crystal & space group & method & result \\
\hline
BiYTl$_{2}$S$_{4}$ & P2/m, no. 10 & r²SCAN+rVV10 & yttrium electric field gradient (V$_{zz}$) 1.83 ×10²¹ V/m²; (V$_{xx}$ − V$_{yy}$)/V$_{zz}$ at the Y site 0.27; bismuth electric field gradient (V$_{zz}$) 3.68 ×10²¹ V/m²; (V$_{xx}$ − V$_{yy}$)/V$_{zz}$ at the Bi site 0.04; absolute value of eQV_zz/h at the bismuth nucleus 37.6 MHz; highest Bi NQR frequency 6.26 MHz \\
Ni$_{3}$CaBa$_{2}$F$_{12}$ & R-3m, no. 166 & r²SCAN+U & magnetic polarization J 0.093 T \\